- CV2 [P-3m1], +3% uniaxial strain along [0001], other dimensions held: PET-OMat-S (machine-learned potential) lowest q = 0 optical phonon frequency ν_opt (minus sign if imaginary) 218.6 cm^-1